First-principles data

With rev-vdW-DF2, we obtain for the band of the scissor of NH2 bonded to Hf and N (mixed with the scissor of NH2 bonded to Hf and Si; one mode per cell) at the reacting site after the step N-HfCl3* + N2H4 → N-HfCl2(NHNH2)* + HCl (earlier: HfCl4 binds at N-H and loses Cl as HCl) on (0001) surface of β-Si3N4 bearing 6.0 NH2 and 6.0 NH per square nanometer (1.5 nm² surface cell) (remark: not checked against measurements; the product may have lower forms) an infrared intensity (per cell, field normal to the surface) of 5.9 km/mol.
Calculations on the band of the O-H stretch of OH bonded to two Zn (one mode per cell) at the reacting site before the step O-H* + WF6 → O-WF5* + HF on a-InGaZnO4 surface at a coverage of 6.9 OH/nm² (1.2 nm² surface cell) with GGA-PBEsol (remark: not checked against measurements; one small patch, and a learned potential made the glass; rough, from few k-points) yield an infrared intensity (per cell, summed over both in-plane directions) of 89 km/mol.